DFT results

NaErTi2O6 (Pmc21) / r2SCAN+rVV10 / heat of formation -3.43 eV atom⁻¹
In4Mg2Ti (Cmmm, No. 65) / PBEsol / heat of formation -0.10 eV atom⁻¹
CuS3ScSr (Cmcm, No. 63) / r2SCAN / heat of formation -1.87 eV atom⁻¹
Ni5Rh4 (I4/mmm, No. 139) / PBEsol / heat of formation 0.05 eV atom⁻¹
NaO13Ti8 (R-3, No. 148) / r2SCAN / heat of formation -3.10 eV atom⁻¹
Mn3Co4Al (I4/mmm) / r2SCAN / heat of formation -0.23 eV atom⁻¹
AlNi8Si2 (Immm, No. 71) / r2SCAN / heat of formation -0.42 eV atom⁻¹
Mo5O8Sr (P21/c, No. 14) / r2SCAN / heat of formation -2.17 eV atom⁻¹
BaLa2ZnS5 (I4/mcm) / HSE06 / heat of formation -2.10 eV atom⁻¹
lanarkite (O5Pb2S) / r2SCAN0 / heat of formation -1.53 eV atom⁻¹ [experiment: formation enthalpy = -1182 kJ/mol, or -1.531 eV/atom (lanarkite, 298 K)]
AgAsGa2Se2 (I-4m2, No. 119) / r2SCAN / heat of formation -0.49 eV atom⁻¹
BiS2 (C2/m, No. 12) / HSE06+D3 / heat of formation -0.36 eV atom⁻¹
NbPRh (Pnma, No. 62) / r2SCAN / heat of formation -0.97 eV atom⁻¹
AgCuHgS4Sn (I-4, No. 82) / HSE06 / heat of formation -0.36 eV atom⁻¹
Ba7Pd5 (C2/m, No. 12) / r2SCAN / heat of formation -0.48 eV atom⁻¹
BiCa2H (P4/nmm, No. 129) / HSE06 / heat of formation -0.88 eV atom⁻¹